Measurements on unstrained MnFe2Al (L2_1, Fm-3m) find a saturation moment per atom of 0.395 μB. Calculations on MnFe2Al in I4/mmm (+0.75% biaxial strain in the (100) plane) with DFT (PBE) yield a total magnetic moment per atom of 0.00 μB/atom.

With RPBE+U, we obtain for a sheet of AlFeP2S6 (+2.4% uniaxial strain along a shortest lattice vector) a total magnetic moment per atom of 0.30 μB/atom.

Calculations on GdAuAl3 in I4mm with DFT (PBEsol) yield a total magnetic moment per atom of 1.40 μB/atom.

With DFT (PBE), we obtain for RuCo in P2/m a total magnetic moment per atom of 0.43 μB/atom.

With r2SCAN meta-GGA, we obtain for titanium ditelluride (TiTe2) in Pa-3 a total magnetic moment per atom of 0.66 μB/atom.

With DFT (PBEsol), we obtain for TaCr4C5 in R-3m (spins alternating (11-20) planes) (remark: doubtful) a total magnetic moment per atom of 0.00 μB/atom.

Calculations on BaMoO3 in C2/m (on the lattice of BaBiO3) with LAK (remark: doubtful) yield a total magnetic moment per atom of 0.18 μB/atom.

With WC, we obtain for CoO in P42/mmc (remark: doubtful) a total magnetic moment per atom of 0.22 μB/atom.

With DFT (PBEsol), we obtain for CdCoO2 in R-3m (+2.4% biaxial strain in the (0001) plane) a total magnetic moment per atom of 0.76 μB/atom.

With LDA (VWN), we obtain for a 2D sheet of vanadium disulfide (VS2) (on the lattice of WS2) a total magnetic moment per atom of 0.21 μB/atom.

Calculations on CaCu5-type ThNi5 with r2SCAN meta-GGA yield a total magnetic moment per atom of 0.22 μB/atom.

Calculations on FeNiB2 in Amm2 with r2SCAN meta-GGA yield a total magnetic moment per atom of 0.37 μB/atom.

Calculations on Fe2PtPdNi4 in Amm2 (-1.5% uniaxial strain along [001], other dimensions held) with DFT (PBEsol) yield a total magnetic moment per atom of 1.15 μB/atom.

With DFT (PBE), we obtain for MnCoPdNi in Pmmm a total magnetic moment per atom of 1.50 μB/atom.

Calculations on a sheet of VTe2 (+2% biaxial strain in its plane) with r2SCAN meta-GGA (remark: doubtful) yield a total magnetic moment per atom of 0.44 μB/atom.

With DFT-LDA, we obtain for FePtNi6 in P4/mmm (+2.25% shear strain between [100] and [001]) a total magnetic moment per atom of 0.82 μB/atom.

With PBE+U, we obtain for Rb2MnFe3F10 in P-1 a total magnetic moment per atom of 0.06 μB/atom.

With RPBE, we obtain for VFePt3Ni3 in P-4m2 a total magnetic moment per atom of 0.73 μB/atom.

Calculations on TlVW2O8 in Imma with r2SCAN meta-GGA yield a total magnetic moment per atom of 0.00 μB/atom.

With r2SCAN meta-GGA, we obtain for FeMoPBi in Pm (on the lattice of FeMoPSb) a total magnetic moment per atom of 0.36 μB/atom.

With PBE+U, we obtain for GdFe6Ga2Al4 in Immm a total magnetic moment per atom of 0.25 μB/atom.

Calculations on rutile vanadium dioxide in P4_2/mnm with LDA+U yield a total magnetic moment per atom of 0.33 μB/atom.

Calculations on CrMnTe2 in R3m with DFT (PBE) yield a total magnetic moment per atom of 2.25 μB/atom.

With r2SCAN meta-GGA, we obtain for Cs4HgNi3F12 in R-3m a total magnetic moment per atom of 0.30 μB/atom.